DFT results

Task: estimate the LDA result for Mn2FeHf3Sb6 in P-31m (remark: doubtful: it includes the strain energy of another functional's geometry).
Answer: formation energy referenced to the P-3m1 phases of MnHfSb2 and FeHfSb2 60.69 meV/atom